Computed values

crystal & symmetry & method & remark & result \\
\hline
Cu2ZnSiTe4 & No. 39 & DFT (LDA) & doubtful: it includes the strain energy of another functional's geometry & energy relative to the I-42m ordering 3.068 meV atom⁻¹ \\
AgCd2AlSe4 & No. 25 & SCAN+rVV10 & doubtful: it includes the strain energy of another functional's geometry & energy relative to the I-42m ordering 60.76 meV atom⁻¹ \\
ordered CuGa0.5Al0.5S2 & No. 1 & DFT-HSE06 & - & energy relative to the I-42m ordering 43.58 meV atom⁻¹ \\
ordered HgSe0.5Te0.5 & No. 5 & M06-SX & doubtful: it includes the strain energy of another functional's geometry & energy relative to the I-42m ordering 1.138 meV atom⁻¹ \\
MgIn2SnAs4 & No. 5 & AM05 & doubtful: it includes the strain energy of another functional's geometry & energy relative to the I-42m ordering 5.121 meV atom⁻¹ \\
Mg2SnSiN4 & Ama2 & DFT-HSE06 & - & energy relative to the I-42m ordering 40.97 meV atom⁻¹ \\
MgGa2SnN4 & No. 25 & MS2 & doubtful: it includes the strain energy of another functional's geometry & energy relative to the I-42m ordering 42.10 meV atom⁻¹ \\
NaLi2AgI4 & No. 40 & DFT-HSE06 & - & energy relative to the I-42m ordering -0.991 meV atom⁻¹ \\
Cu3AsS4 & No. 38 & OFR2 & doubtful: it includes the strain energy of another functional's geometry & energy relative to the I-42m ordering 70.58 meV atom⁻¹ \\
MgGa2Te4 & C2 & DFT-HSE06 & doubtful: it includes the strain energy of another functional's geometry & energy relative to the I-42m ordering -25.29 meV atom⁻¹ \\
ordered HgS0.25Se0.25Te0.5 & No. 5 & PET-OMat-S+D3(BJ) (machine-learned potential) & - & energy relative to the I-42m ordering -8.227 meV atom⁻¹ \\
CuCd2ScTe4 & No. 39 & WC & doubtful: it includes the strain energy of another functional's geometry & energy relative to the I-42m ordering 7.679 meV atom⁻¹ \\
Zn2CuGaSe4 & No. 38 & r²SCAN-L & doubtful: it includes the strain energy of another functional's geometry & energy relative to the I-42m ordering 41.82 meV atom⁻¹ \\
Ag3BiSe4 & No. 25 & MACE-MPA-0 (machine-learned potential) & - & energy relative to the I-42m ordering 25.03 meV atom⁻¹ \\
ordered CuIn0.5Ga0.5Te2 & No. 38 & DFT-HSE06 & doubtful: it includes the strain energy of another functional's geometry & energy relative to the I-42m ordering 8.666 meV atom⁻¹ \\
AZTS & No. 5 & DFT-HSE06 & doubtful: it includes the strain energy of another functional's geometry & energy relative to the I-42m ordering -20.30 meV atom⁻¹ \\
ordered CdSn0.5Ge0.5As2 & No. 39 & vdW-DF-cx & doubtful: it includes the strain energy of another functional's geometry & energy relative to the I-42m ordering -1.519 meV atom⁻¹ \\
Li2HgBr4 & Ama2 & DFT (LDA) & doubtful: it includes the strain energy of another functional's geometry & energy relative to the I-42m ordering 16.33 meV atom⁻¹ \\
In2CuMnS4 & No. 25 & MACE-MPA-0 (machine-learned potential) & - & energy relative to the I-42m ordering 2.251 meV atom⁻¹ \\
Cu2TlAlSe4 & Ama2 & DFT-PBEsol & - & energy relative to the I-42m ordering 29.01 meV atom⁻¹ \\
Rb2CsNbO4 & No. 39 & DFT-PBEsol & - & energy relative to the I-42m ordering 13.10 meV atom⁻¹ \\
ordered Mg0.25Hg0.5Zn0.25Se & No. 40 & DFT-PBEsol & - & energy relative to the I-42m ordering 9.716 meV atom⁻¹ \\
In4SnSb2Se & No. 40 & DFT-PBEsol & - & energy relative to the I-42m ordering 15.29 meV atom⁻¹ \\
Cu2InAlSe4 & Aem2 & DFT-r2SCAN & - & energy relative to the I-42m ordering 34.19 meV atom⁻¹ \\
ordered Hg0.75Zn0.25Te & No. 25 & MACE-MPA-0 (machine-learned potential) & - & energy relative to the I-42m ordering 2.816 meV atom⁻¹ \\
BaLi2GeS4 & No. 82 & DFT-r2SCAN & - & energy relative to the I-42m ordering 187.8 meV atom⁻¹ \\
ordered Cd0.25Hg0.75S & No. 7 & DFT-r2SCAN & - & energy relative to the I-42m ordering -0.374 meV atom⁻¹ \\
Rb2ZnGeSe4 & P42/mcm & BEEF-vdW & - & energy relative to the I-42m ordering 130.0 meV atom⁻¹ \\
ordered Mg0.25Hg0.25Zn0.5Te & No. 40 & DFT-PBEsol & - & energy relative to the I-42m ordering 1.898 meV atom⁻¹; hole eff. mass (directional harmonic avg.) 0.168 m0 \\
ZnIn2SnSb4 & No. 25 & PBEsol+D3(BJ) & doubtful: it includes the strain energy of another functional's geometry & energy relative to the I-42m ordering 17.32 meV atom⁻¹ \\
ordered InAs0.25Sb0.75 & No. 7 & optPBE-vdW & doubtful: it includes the strain energy of another functional's geometry & energy relative to the I-42m ordering 1.709 meV atom⁻¹ \\
CZGeSe & No. 40 & DFT-HSE06 & doubtful: it includes the strain energy of another functional's geometry & energy relative to the I-42m ordering 2.473 meV atom⁻¹ \\